Calculated properties

When LiIrAl2 (No. 225) is calculated with RPBE (remark: not checked against measurements), the electron-phonon coupling strength λ is 0.463, the λtr is 0.460 and the logarithmic average phonon frequency ω_log is 16.2 meV.
When a Ga atom (bonded to 4 O; 2.65 Å from the defect) at interstitial H (charge -1; as H on metal; nearest metals In at 1.7 Å, In at 2.0 Å, Ga at 2.6 Å, Ga at 2.7 Å and Ga at 3.5 Å) in a-In–Ga–Zn–O with cation ratio In:Ga:Zn = 3:2:1 is calculated with LAK on r2SCAN geometries (remark: such values missed their lab check; a learned potential made the glass; usually not the lowest form at this charge), the ⁷¹Ga NMR quadrupolar coupling parameter C_Q is -16.7 MHz.
When a Gd-for-Sn substitution (Gd_Sn) in cassiterite (SnO2) is calculated with HSE06, the closest gadolinium–oxygen distance, charge state +1 is 2.12 angstrom, the off-center distance of the Gd dopant, charge state +1 is 0.50 angstrom, the closest gadolinium–oxygen distance, charge state 0 is 2.15 angstrom, the off-center distance of the Gd dopant, charge state 0 is 0.24 angstrom, the closest gadolinium–oxygen distance, charge state -1 is 2.22 angstrom and the off-center distance of the Gd dopant, charge state -1 is 0.00 angstrom.
We ran ωB97M-V without VV10//ωB97X-D3(BJ) on gaseous PbF4 (name: lead tetrafluoride) and found that its molecular dipole moment is 0.02 D.
When the exchange of a host Si atom with a neighboring Si vacancy in ZrSi2 (No. 63) (migration path of length 3.48 Å and fractional vector [-0.5, 0.2, 0], initial site Si 4c with closest neighbor Si at 2.39 Å, final site Si 4c with closest neighbor Si at 2.60 Å) is calculated with PBEsol + a wind-force scattering model (remark: the same calculation in r2SCAN missed its lab check; the scattering model may not suit this case; the calculated sign isn't robust; its sign is often wrong in transition metals), the electron-wind coefficient K = Z*_wind ρ for current along the jump (negative for a push along the electron flow) is -21 uOhm cm.
When an Al-for-Zn substitution neighboring a vacant Zn site (Al_Zn–Va_Zn) in InGaZnO4 (No. 10) (Ga and Zn ordered in rows, charge 0, spin 1/2, about C1 symmetry, nucleus: Ga with 5 O at 1.87 to 2.17 Å, 1.9 Å from the atom with the most spin) is calculated with DD-PBE0 on HSE06 geometries (remark: this charge is never the stable one; the isotropic part lacks core polarization), the gallium-69 contact hyperfine constant is -98.3 MHz and the axial hyperfine coupling constant b of ⁶⁹Ga (with A∥ = a + 2b) is -1.25 MHz.
We ran RPBE at r2SCAN's lattice on a N-for-O substitution (N_O) in baddeleyite (ZrO2) (defect charge -1, O site with CN = 4, C1 point symmetry) and found that its average distance between the defect N atom and 4 neighboring Zr atoms is 2.152 angstrom.
When a Si dangling bond (backed by two Si and one Ge, a centre of the Pb family) near the interface of SiO2 on Si0.75Ge0.25(001) pseudomorphic to Si (0.9 Å into the Si0.75Ge0.25 from interface 1, total charge +1, reaction: Si-H → bare Si + H in a nearby bond) is calculated with r2SCAN (remark: one path at one site in one model; more than one step, with one saddle converged; the products have a lower arrangement; the same calculation in HSE06 missed its lab check), the reverse activation energy is 0.64 eV.
When a C vacancy near the interface of SiO2 on 4H-SiC(11-20) (distance to interface 2: 3.8 Å, within 4H-SiC, site coordination: 4 Si) is calculated with HSE06 (remark: one site in one model), the total spin moment in charge state +1 is 1 μ_B, the shortest Si···Si separation across the vacancy, charge state +1 is 3.02 angstrom and the Hirshfeld spin population of the most spin-polarized atom, Si, charge state +1 is 0.20 μ_B.
When gaseous TiClBr2⁻ (triplet, anion of: dibromochlorotitanium) is calculated with ωB97X-D3(BJ), the zero-point energy is 0.068 eV.
When an O atom (bonded to 2 In and 2 Zn; 3.83 Å from the defect) at interstitial H (charge -1; as H on metal; nearest metals Zn at 1.6 Å, In at 2.0 Å, In at 2.4 Å, Zn at 2.8 Å and Ga at 3.7 Å) in a-In–Ga–Zn–O with cation ratio In:Ga:Zn = 2:1:1 is calculated with r2SCAN (remark: such values missed their lab check; a learned potential made the glass; usually not the lowest form at this charge; includes a lasting rearrangement of the glass), the ¹⁷O C_Q is -2.63 MHz and the electric-field-gradient (EFG) asymmetry η is 0.42.
We ran DD-RSH-CAM on a Ce-for-Zr substitution (Ce_Zr) in ordered Hf0.5Zr0.5O2 (No. 4) (alloy with ordered site occupancies) (remark: less sure for a partly filled d or f shell; not checked against measurements) and found that its (0/1−) thermodynamic transition level above the valence band edge is 4.21 eV and its (0/1−) thermodynamic transition level below the conduction band edge is 2.53 eV.
When tetrakis(dimethylamido)hafnium adsorbed on a full inhibitor layer of hexamethyldisilazane (bound by SiMe3(NHSiMe3) + H* → SiC3H9* + SiC3H11N; 2.5 per nm²), less one molecule per cell, on amorphous HfO2 with 6.7 OH/nm² (cell footprint 1.19 nm²) is calculated with transition-state theory on optB88-vdW//r2SCAN+rVV10 (remark: not checked against measurements; one patch of a glass that a learned potential made; with estimated vibrations), the activation energy of non-dissociative desorption at 250 °C (Arrhenius) is 1.22 eV, the decadic logarithm of the molecular desorption rate constant in s⁻¹ at 150 °C is 4.6, the decadic logarithm of the molecular desorption rate constant in s⁻¹ at 250 °C is 7.4 and the decadic logarithm of the molecular desorption rate constant in s⁻¹ at 350 °C is 9.2.
When trichloro(cyclopentadienyl)hafnium adsorbed on a full inhibitor layer of acetic acid (bound by AcOH + NH2* → C2H3O2* + NH3; 4.3 per nm²), less one molecule per cell, on a-Si3N4 with 4.3 NH2/nm² and 4.3 NH/nm² (1.16 nm² periodic slab, gas held at 10 Pa) is calculated with transition-state theory on rev-vdW-DF2//r2SCAN+rVV10 (remark: not checked against measurements; one patch of a glass that a learned potential made; the slab has a lower form; with estimated vibrations), the log10 of the fractional coverage of physisorbed or chemisorbed intact molecules in equilibrium with the gas at 250 °C, not counting reactions is -4.1.
When the gas-phase ion-pair formation e⁻ + Si(OH)(OtBu)3 → Si(OH)(OtBu)2⁺ + OtBu⁻ + e⁻ is calculated with PBE0-D3(BJ)//ωB97X-D3(BJ) (remark: not checked against measurements), the thermodynamic energy threshold E_thr at 0 K is 9.27 eV.
When polar orthorhombic (Pca21) Hf0.5Zr0.5O2 with Gd on 6.25% of the cation sites and compensating vacancies on 1.56% of the O sites (uniform cation-plane-crossing switching path through Pbcm (oxygen crosses), (111) film, ε_biax = -1%, one quasirandom Hf15Zr15Gd2O63 cell) is calculated with r2SCAN+rVV10 (remark: not checked against measurements), the polarization switching barrier is 137.2 meV per formula unit, the total energy change on polarization reversal with the dopant configuration frozen is 6.7 meV per formula unit, the Psp (half the switching charge along c) is 65.1 μC/cm2 and the Ps along the film normal is 38.3 μC/cm2.
We ran B2GP-PLYP-D3(BJ)//ωB97X-D3(BJ) on gaseous ZnH(OMe) (name: hydrido(methoxo)zinc) (remark: not checked against measurements; the ion is at best metastable) and found that its electron affinity E(optimized neutral) − E(optimized anion) is -0.14 eV and its vertical electron detachment energy of the anion is 0.75 eV.
When the etch step (*O)2SiF2 + ClF3(g) → (*O)SiF3 + *OClF2 (ClF3 breaking the Si-O back bond) on α-quartz SiO2(0001) with 9.7 F per nm² (simulation cell with a 1.44 nm² cross-section parallel to the surface) is calculated with ωB97M-V//r2SCAN+rVV10 (remark: r2SCAN+rVV10 missed its lab check on barriers; a lower path may exist; other bonds change too), the reverse activation energy is 0.61 eV.
We ran r2SCAN+rVV10 on Mo(NtBu)2(NMe2)2 adsorbed on Ru(0001), with a full layer of H in fcc hollows (not dissociated, surface concentration 0.63E14 cm-2) (remark: at best metastable, as a reacted form is lower in r2SCAN+rVV10) and found that its net atoms-in-molecules (Bader) charge on the adsorbate is 0.10 e and its adsorbate-induced work-function shift, Δφ is -0.84 eV.
When an isolated neutral Pd–Hf atom pair (state: lowest found, energy reference: free atoms) is calculated with scalar-relativistic r2SCAN (remark: not checked against measurements; lacks spin-orbit coupling, which matters here), the V(r = 1.1 Å) is 135.7 eV, the V(r = 1.2 Å) is 82.93 eV, the V(r = 1.3 Å) is 50.35 eV, the V(r = 1.4 Å) is 29.69 eV, the V(r = 1.5 Å) is 16.64 eV and the V(r = 1.6 Å) is 8.463 eV.
We ran r2SCAN on HSE06 geometries on interstitial C next to interstitial N in 4H-SiC (P63mc) (4H polytype, charge 0, spin 1/2, about C1 symmetry, nucleus: C with 4 Si at 1.82 to 1.91 Å, 2.83 Å from the atom with the most spin) (remark: this charge is never the stable one; in a test radical the isotropic part was over 25% off the all-electron value) and found that its isotropic ¹³C hyperfine coupling constant is 36.4 MHz and its b(¹³C) (where A∥ = a + 2b) is 3.88 MHz.
When an O atom (bonded to 2 Ga and 1 Zn; to 1 Ga and 2 Zn without the defect; 3.75 Å from the defect) at interstitial H (charge +1; as a hydroxyl; nearest metals Ga at 2.4 Å, Ga at 2.6 Å, Ga at 2.6 Å, Ga at 2.8 Å and Ga at 3.4 Å) in amorphous ternary oxide containing gallium and zinc in a mole ratio of 5 to 1 is calculated with HSE06 on r2SCAN geometries (remark: such values missed their lab check; a learned potential made the glass; includes a lasting rearrangement of the glass), the ¹⁷O C_Q is 3.60 MHz.
When the gas-phase dissociative ionization e⁻ + AlCpH2 → AlCpH + H⁺ + 2 e⁻ is calculated with ωB97M-V//ωB97X-D3(BJ) (remark: not checked against measurements), the thermodynamic energy threshold E_thr at 0 K is 16.85 eV.
We ran r2SCAN on V_Ir-V_Al divacancy in IrAl (No. 221) (remark: this method missed its lab check on diffusion in compounds; a lower path may exist) and found that its migration barrier Em is 2.96 eV and its migration barrier relative to the lowest metastable state along the path is 2.64 eV.
When the gas-phase silylation SiCl(CH3)3 + SiH4 → CH3Si(CH3)2SiH3 + HCl is calculated with transition-state theory with Eckart tunneling on r2SCAN-D4//ωB97X-D3(BJ) (remark: not checked against measurements), the log10(k∞/cm³ molecule⁻¹ s⁻¹) at 100 °C is -44.5, the log10(k∞/cm³ molecule⁻¹ s⁻¹) at 200 °C is -37.7, the log10(k∞/cm³ molecule⁻¹ s⁻¹) at 300 °C is -33.2 and the log10(k∞/cm³ molecule⁻¹ s⁻¹) at 400 °C is -30.1.
When an isolated neutral Zn–Sr atom pair (energies in the center-of-mass system, classical scattering by the repulsive branch of the lowest state identified) is calculated with scalar-relativistic Hartree-Fock (remark: not checked against measurements), the momentum-transfer cross section at 100 eV is 4.16 Å², the momentum-transfer cross section at 300 eV is 2.49 Å², the momentum-transfer cross section at 1000 eV is 1.39 Å² and the momentum-transfer cross section at 3000 eV is 0.731 Å².
When SrCp2 adsorbed on hydroxylated α-Al2O3(0001), with 15.3 bridging OH per nm² (not dissociated, surface concentration 0.73E14 cm-2) is calculated with r2SCAN+rVV10, the surface deformation energy is 0.31 eV, the adsorbate distortion energy is 0.32 eV, the interaction energy of the deformed adsorbate and surface is -2.45 eV and the nonlocal vdW term of the adsorption energy is -0.58 eV.
We ran scalar-relativistic PBE0 on an isolated neutral As–Bi atom pair (lowest-energy state found, zero impact parameter, as a function of c.m. collision energy) (remark: not checked against measurements; lacks spin-orbit coupling, which matters here) and found that its r_min(E = 1 eV) is 1.911 angstrom, its r_min(E = 3 eV) is 1.840 angstrom, its r_min(E = 10 eV) is 1.681 angstrom, its r_min(E = 30 eV) is 1.467 angstrom and its r_min(E = 100 eV) is 1.192 angstrom.
We ran PBE0-D3(BJ)//ωB97X-D3(BJ) on the gas-phase electron-impact dissociative ionization SrF + e⁻ → F⁺ + Sr + 2e⁻ (remark: not checked against measurements) and found that its thermodynamic energy threshold E_thr at 0 K is 22.96 eV.
When vacant O site near the boundary between non-crystalline HfO2 and non-crystalline In2O3 (a-In2O3, 6.5 Å from interface 1, 4-In-bonded site, EF at a-In2O3 VBM, chemical potential from the O2 molecule) is calculated with HISS (remark: one site in one model; not checked against measurements), the formation energy of the defect with charge q = 0 is 4.07 eV.
We ran HSE06 ΔSCF on r2SCAN geometries on substitutional S neighboring a F interstitial (S_Si–F_i) in Si (charge +1, atom: F with 1 Si at 1.62 Å, part of the defect) (remark: such values missed their lab check, which had only other elements; one k-point can split like atoms by about 0.3 eV) and found that its ΔEB(F 1s) relative to F_i (q = +1) is -2.12 eV.
We ran r2SCAN on a freestanding NW (wire axis ∥ [100], D = 0.61 nm) of NbP (No. 109) (wire stoichiometry Nb3P3, 6 atoms in the 1D unit cell, temperature 300 K, axial current flow) (remark: not checked against measurements) and found that its ballistic conductance at -0.2 eV relative to the Fermi level is 4.99 G₀, its ballistic conductance at -0.1 eV relative to the Fermi level is 4.96 G₀, its ballistic conductance at +0.1 eV relative to the Fermi level is 4.99 G₀ and its ballistic conductance at +0.2 eV relative to the Fermi level is 4.78 G₀.